Calculations on Ta on Ga's site in Sr2GaTaO6 (space group I4/m) with r2SCAN with HSE06 band edges (remark: further charges may be stable) yield a zero-phonon line for hole capture in charge state +1 of 4.60 eV, a lattice reorganization energy λ (h⁺ capture, initial q = +1) of 0.76 eV, a mean phonon energy of the q → q + 1 hole-capture transition with q = +1 of 96 meV, a lower-bound Huang-Rhys factor for capture of a hole by the defect with charge +1 of 8.0, a classical barrier for nonradiative hole capture in charge state +1 of 4.83 eV and a vertical emission energy for radiative hole capture by the +1 state of 3.84 eV.

Calculations on a magnesium-on-germanium antisite defect in orthorhombic magnesium orthogermanate (space group Imma) with r2SCAN with HSE06 band edges yield an E_ZPL (electron capture, initial charge -1) of 2.36 eV, a lattice relaxation energy for electron capture by the -1 charge state of 1.22 eV, a mean phonon energy of the q → q − 1 electron-capture transition with q = -1 of 63 meV, a HR factor S, lower limit (e⁻ capture, charge state -1) of 19.3, a classical electron capture barrier ΔE_b (initial charge -1) of 0.26 eV and a vertical emission energy for radiative electron capture by the -1 state of 1.13 eV.